Computed values

the gas-phase reaction ZnH(NEtMe) → Zn + HNEtMe
functional: CCSD(T)//PBE0-D3(BJ)
remark: not checked against measurements
reaction enthalpy ΔH_r at T = 298 K: 14.3 kJ mol⁻¹

gas-phase ligand-exchange reaction ScBr3 + Al(CH3)3 → Sc(CH3)Br2 + Al(CH3)2Br
functional: PW6B95-D3(BJ)//ωB97X-D3(BJ)
remark: not checked against measurements
enthalpy change of the reaction at 298 K: 46.1 kJ mol⁻¹

gas-phase reaction SiI3OCH(CH2N(CH3)2)(CH3) → CH3N(CH3)CH2CHCH2 + SiI3OH
functional: CCSD(T)//PBE0-D3(BJ)
remark: not checked against measurements
reaction enthalpy Δ_rH at T = 298 K: 78.5 kJ mol⁻¹

vapor-phase N2H4 addition to WOCl4 producing W(NH2NH)(OH)Cl4
functional: CCSD(T)//ωB97X-D3(BJ)
remark: not checked against measurements
enthalpy change of the reaction at 298 K: -28.7 kJ mol⁻¹

the gas-phase reaction GeH3(OEt) → GeH3(OH) + C2H4
functional: r2SCAN-D4//PBE0-D3(BJ)
remark: not checked against measurements
reaction enthalpy ΔH_r at T = 298 K: 65.1 kJ mol⁻¹

gas-phase reaction BH2(NEt2) → BH3 + EtN=CHMe
functional: PBE0-D3(BJ)
remark: not checked against measurements
reaction enthalpy ΔH_r at T = 298 K: 247.3 kJ mol⁻¹
entropy of reaction, ΔS_rxn (T = 298 K, P = 1 bar): 165 J/(mol K)

vapor-phase H2O addition to RuO4 producing RuO3(OH)2
functional: CCSD(T)//ωB97X-D3(BJ)
remark: not checked against measurements; a species has a lower, rearranged form
enthalpy change of the reaction at 298 K: 105.3 kJ mol⁻¹

gas-phase reaction Al(C2H5)2F → Al(C2H5)F + C2H5
functional: optB88-vdW//PBE0-D3(BJ)
remark: not checked against measurements
reaction enthalpy Δ_rH at T = 298 K: 295.5 kJ mol⁻¹